compound, space group, system, method, remark, result
SnGe2N4, Fd-3m, -, DFT (LDA), -, atomic volume 11 A^3/atom
Ba2Mg6In, No. 12, "(100) facet, 21.2 Å thick", HISS, doubtful, average DOS within approximately ±0.2 eV of the Fermi level 0.485 states/eV per atom
Zr6MnPb2, P-62m, -, DFT (r2SCAN), -, compression modulus 104 GPa
Ba2Au3Ge, No. 25, -, hybrid DFT (HSE06), -, average DOS within approximately ±0.4 eV of the Fermi level 0.423 states/eV per atom
TaMoIr2, No. 123, "V_Ta^{0}, pure-element reservoirs, 32-atom supercell", hybrid DFT (HSE06), doubtful: it includes the strain energy of another functional's geometry, formation enthalpy 5.4 eV
MgHgSe2, No. 8, -, DFT-PBEsol, -, enthalpy of formation -0.7 eV per atom
V3WCr, C2/m, "(001) surface, 5.8 Å film", N12, -, computed band gap 0.0 eV
CsVS2, C2/c, -, DFT-PBEsol, without LO-TO splitting, top zone-centre optical mode 464 cm^-1
CaAl2Se2Te2, Cccm, -, mBEEF, -, hole eff. mass (directional harmonic avg.) 0.590 m_e
CdNiF4, -, "(010) film, about 10 Å thick ({110} on the underlying tetragonal axes), with Cl for the outermost F", DFT (r2SCAN), -, E_vac − E_VBM 6.5 eV
CaTl2Br4, No. 12, "(100) facet, 12.2 Å thick", DFT-PBEsol, -, conduction band minimum below the vacuum level 2.9 eV
HfSnS4, P-3m1, "neutral Hf vacancy, 36-atom cell, from the pure elements", HSE06+D3(BJ), doubtful: it includes the strain energy of another functional's geometry, formation enthalpy 7.9 eV
KSb2Se4, P-1, "Br substituting for Se (site 1 of 4), 1 in 16", DFT-PBEsol, -, ΔE_sub -0.1 eV
Hf3CoGe2, No. 62, "(001) facet, 10.3 Å thick", DFT (r2SCAN), -, avg. NN distance r_NN 2.513 Å; z_max − z_min of the slab's atomic positions 9.137 Å; separation of the closest pair of atoms 2.334 Å
LaTaGe, No. 129, "Ga_Ge, 1 out of 8", BEEF-vdW, doubtful: it includes the strain energy of another functional's geometry, ΔE_sub 0.8 eV
NbIr7, No. 225, "V_Ir^{0} (next to 12 Ir), 32-site supercell, μ_Ir at the Ir-rich limit", PET-OMAD-S (machine-learned potential), -, formation enthalpy 1.9 eV
Fe2Co2Ge, No. 166, -, DFT-PBEsol, -, compression modulus 208 GPa
TiPt2Al, No. 123, -, DFT-PBEsol, -, elastic-constant Debye temperature T_D 328.5 K
Li4OBr2, No. 139, "Mg_Li (10-fold site), 1 out of 36", hybrid DFT (HSE06), -, computed widest gap in the density of states around E_F 4.816 eV; computed energy of the lowest unoccupied state relative to the highest occupied state 0.405 eV; total spin magnetic moment of the cell 1 μB; maximum local spin moment 0.075 μB
RuGa2, No. 70, "(001) facet, 13.0 Å thick", DFT-PBEsol, -, electron work function 4.5 eV
Zr2TiNi9, No. 123, "Zr_Ni^{0} (site 3 of 4), 48 atoms per supercell", DFT-PBEsol, "doubtful: the average over energy may be far from the value at the Fermi level itself, and can even change the other way", average DOS within approximately ±0.4 eV of the Fermi level 0.337 states/eV per atom
RbSb2Se4, No. 2, "S_Se (site 3 of 4), 1 out of 24", vdW-DF-cx, -, computed widest gap in the density of states around E_F 1.058 eV; computed energy of the lowest unoccupied state relative to the highest occupied state 1.058 eV
HfWO4, I41md, "(100) surface, 10.2 Å film", DFT-PBEsol, -, electron work function 3.9 eV
Na2SrSnI6, No. 146, "V_Na^{0} (site 1 of 2), 40 atoms per supercell", DFT (r2SCAN), -, computed widest gap in the density of states around E_F 3.192 eV; computed energy of the lowest unoccupied state relative to the highest occupied state 0.000 eV
VSn2, P6222, "(0001) surface, 4.9 Å film", HSE12, -, computed band gap 0.0 eV
Ta2WSe4Te2, No. 156, "S_Te (site 1 of 2), 1 out of 8", DFT (LDA), doubtful: it includes the strain energy of another functional's geometry, ΔE_sub -1.6 eV
MoWO4F4, No. 12, -, rev-vdW-DF2, -, atomic volume 13 A^3/atom
Ag2Cu4BiAsSe8, No. 38, -, DFT (r2SCAN), -, computed band gap 0.0 eV
Y2Sc3, No. 139, "(110) facet, 7.1 Å thick", DFT (r2SCAN), -, average DOS within approximately ±0.2 eV of the Fermi level 2.284 states/eV per atom
V7Si, No. 139, "(100) facet, 10.5 Å thick", DFT (r2SCAN), -, avg. NN distance r_NN 2.478 Å; z_max − z_min of the slab's atomic positions 8.363 Å; separation of the closest pair of atoms 2.428 Å
SrRuSn3, I4mm, "(100) surface, 4.8 Å film", TM, -, average DOS within approximately ±0.2 eV of the Fermi level 0.840 states/eV per atom
CaPd2Sb, Pnma, "(100) surface, 11.3 Å film", HISS, -, computed band gap 0.0 eV